Simulation summary

DFT-PBEsol gives diffusion of the pair of substitutional S and a vacancy on Si sites along the Σ5 (310)[001] symmetric tilt grain boundary in fluorite CoSi2 (remark: not checked against measurements) a segregation energy from the same defect in bulk CoSi2 (negative if bound) of -2.30 eV.